According to DD-PBE0 on HSE06 geometries, interstitial F next to interstitial H in bixbyite In2O3 [Ia-3] (charge +1, spin 1/2, about C1 symmetry, nucleus: H with 1 O at 0.98 Å, part of the defect, 7.64 Å from the atom with the most spin) (remark: the defect's images may have set the spin's place) has an isotropic ¹H hyperfine coupling a of -0.04 MHz, an axial ¹H hyperfine coupling b (A∥ = a + 2b) of 0.39 MHz and a net spin on the atom (in its Voronoi cell) of 0.000 electrons.
At the r2SCAN on HSE06 geometries level, a defect pair of Al-site Zn and a H interstitial (Zn_{Al}–H_{i}) in wurtzite aluminium nitride [P63mc, hexagonal] (charge -1, spin 1/2, about Cs symmetry, nucleus: H with 3 Al at 1.96 to 2.05 Å and 3 N at 2.07 to 2.14 Å, part of the defect and with the most spin) (remark: this charge is never the stable one) shows an isotropic ¹H hyperfine coupling a of 1136 MHz, an axial ¹H hyperfine coupling b (A∥ = a + 2b) of 1.37 MHz and a net spin on the atom (in its Voronoi cell) of 0.524 electrons.
According to r2SCAN on HSE06 geometries, a defect pair of N-site As and a H interstitial (As_{N}–H_{i}) in wurtzite gallium(III) nitride (charge 0, spin 1/2, about Cs symmetry, nucleus: H with 1 N at 1.06 Å and 1 Ga at 1.82 Å, part of the defect, 1.82 Å from the atom with the most spin) (remark: this charge is never the stable one) has an isotropic ¹H hyperfine coupling a of -40.7 MHz, an axial ¹H hyperfine coupling b (A∥ = a + 2b) of 39.0 MHz and a net spin on the atom (in its Voronoi cell) of 0.219 electrons.
According to r2SCAN on HSE06 geometries, a defect pair of Hf-site Sc and a H interstitial (Sc_{Hf}–H_{i}) in ordered Hf0.5Zr0.5O2 [Pc, monoclinic] (polar orthorhombic phase, Hf and Zr in alternate (001) planes, charge +1, spin 1/2, about C1 symmetry, nucleus: H with 1 O at 0.98 Å, 1 Sc at 2.28 Å and 1 Zr at 2.49 Å, part of the defect, 3.14 Å from the atom with the most spin) has an isotropic ¹H hyperfine coupling a of -0.31 MHz, an axial ¹H hyperfine coupling b (A∥ = a + 2b) of 1.75 MHz and a net spin on the atom (in its Voronoi cell) of 0.000 electrons.
According to PBEsol on HSE06 geometries, Sc on Zr's site next to interstitial H in monoclinic ZrO2 [P21/c] (charge -1, spin 1/2, about C1 symmetry, nucleus: H with 1 O at 0.98 Å and 1 Sc at 2.27 Å, part of the defect, 2.6 Å from the atom with the most spin) (remark: this charge is never the stable one) has an isotropic ¹H hyperfine coupling a of -1.14 MHz, an axial ¹H hyperfine coupling b (A∥ = a + 2b) of -2.70 MHz and a net spin on the atom (in its Voronoi cell) of 0.051 electrons.
According to HSE06 hybrid DFT, a H interstitial (H_{i}) in diamond-cubic germanium (at the measured lattice, charge 0, spin 1/2, about D3d symmetry, nucleus: H with 2 Ge at 1.67 to 1.68 Å, part of the defect, 1.67 Å from the atom with the most spin) (remark: this charge is never the stable one; probably depends on the cell's size) has an isotropic ¹H hyperfine coupling a of -46.5 MHz, an axial ¹H hyperfine coupling b (A∥ = a + 2b) of 12.6 MHz, a net spin on the atom (in its Voronoi cell) of 0.080 electrons, a net s spin on the atom (in its PAW sphere) of -0.011 electrons and a net p spin on the atom (in its PAW sphere) of 0.007 electrons.
At the r2SCAN on HSE06 geometries level, a defect pair of Si-site vanadium and a H interstitial in 4H-carborundum [P63mc, hexagonal] (4H polytype, charge +1, spin 1/2, on the quasi-cubic site of Si, about C1 symmetry, nucleus: H with 1 C at 1.09 Å and 1 V at 1.85 Å, part of the defect, 1.85 Å from the atom with the most spin) shows an isotropic ¹H hyperfine coupling a of -4.54 MHz, an axial ¹H hyperfine coupling b (A∥ = a + 2b) of 12.6 MHz and a net spin on the atom (in its Voronoi cell) of 0.026 electrons.